tetragonal Sc-Ru-Zn compound Sc4RuZn (#123)
functional: optB88-vdW
remark: doubtful: it includes the strain energy of another functional's geometry
ΔHf: -0.37 eV per atom

Rb2ReBr6 (Fm-3m)
functional: r2SCAN
remark: not the ground state
ΔHf: -1.36 eV per atom

tetragonal silver aluminate (#122)
functional: r2SCAN
ΔHf: -2.10 eV per atom

rhombohedral zirconium vanadium telluride (Zr3VTe8) (#166)
functional: LDA
remark: doubtful: it includes the strain energy of another functional's geometry
ΔHf: -0.69 eV per atom

Cu2CdSnSeTe3 (Cm)
functional: HSE06
remark: doubtful: it includes the strain energy of another functional's geometry
ΔHf: -0.38 eV per atom

InGa3P3As (R3m)
functional: MS0
remark: doubtful: it includes the strain energy of another functional's geometry
ΔHf: -0.33 eV per atom

monoclinic calcium scandium aluminum selenide (Ca2ScAl2Se6) (#5)
functional: AM05
remark: doubtful: it includes the strain energy of another functional's geometry
ΔHf: -1.32 eV per atom

orthorhombic Ir-Ni-Ga compound Ir2Ni5Ga (#69)
functional: HSE06
remark: doubtful: it includes the strain energy of another functional's geometry
ΔHf: 0.00 eV per atom

tetragonal Ti-Pt-Ni-Zn compound TiPtNiZn (#119)
functional: LDA
remark: doubtful: it includes the strain energy of another functional's geometry
ΔHf: -0.65 eV per atom

trigonal tantalum molybdenum nitride (TaMoN2) (#164)
functional: HSE06
remark: doubtful: it includes the strain energy of another functional's geometry
ΔHf: -0.72 eV per atom

monoclinic niobium chromium telluride (NbCrTe5) (#11)
functional: r2SCAN
ΔHf: -0.42 eV per atom

monoclinic cesium barium tin sulfide (Cs2BaSn2S4) (#12)
functional: r2SCAN+SOC
remark: doubtful: it includes the strain energy of another functional's geometry
ΔHf: -1.28 eV per atom

monoclinic Ir-Co-Au compound Ir10CoAu (#12)
functional: vdW-DF-C09
remark: doubtful: it includes the strain energy of another functional's geometry
ΔHf: 0.16 eV per atom

monoclinic Pd-Ni-Sn compound PdNiSn4 (#14)
functional: HSE06
remark: doubtful: it includes the strain energy of another functional's geometry
ΔHf: -0.21 eV per atom

hexagonal Y-Co-Al-Sn compound Y3CoAl3Sn2 (#189)
functional: PBEsol
ΔHf: -0.67 eV per atom

scheelite YLF
functional: PET-MAD-S 1.6+D3(BJ) (machine-learned potential)
ΔHf: -4.11 eV per atom

Pd3Au8 (C2/m)
functional: r2SCAN
ΔHf: -0.10 eV per atom

BaAl2Se2Te2 (Cccm)
functional: mBEEF
ΔHf: -1.27 eV per atom

tetragonal Br4HK5 (#139)
functional: BEEF-vdW
remark: doubtful: it includes the strain energy of another functional's geometry
ΔHf: -1.59 eV per atom

Sr2SiGeH12 (R-3m)
functional: PBEsol+D3
ΔHf: -0.29 eV per atom

cubic Ti-V-Ir compound TiV2Ir (#216)
functional: r2SCAN
ΔHf: -0.54 eV per atom

BaO (P63/mmc)
functional: HSE06
ΔHf: -2.54 eV per atom
experimental value: BaO (NaCl type, Fm-3m): formation enthalpy = -553.5 kJ/mol (298 K)

orthorhombic tungsten boride (W3B) (#63)
functional: OFR2
remark: doubtful: it includes the strain energy of another functional's geometry
ΔHf: -0.13 eV per atom

trigonal Ba2CaO9ScTi2 (#164)
functional: SevenNet-0 (machine-learned potential)
ΔHf: -3.04 eV per atom